First-principles data

clean W(110) surface, reaction Hf(NMe2)4 → C8H23HfN4* + H* (by C-H scission; Hf(NMe2)4 = tetrakis(dimethylamido)hafnium) at a full inhibitor layer of pentanenitrile (bound by BuCN → C5H8N* + ½ H2; 2.7 per nm²), less one molecule per cell,, 1.48 nm² of surface per supercell by rev-vdW-DF2//r2SCAN+rVV10 (remark: not checked against measurements; an unconfirmed saddle) => energy of the transition state with respect to the separated reactants -0.34 eV, change in transition-state energy due to the inhibitor (inhibited − uninhibited, most favorable site on each) 2.70 eV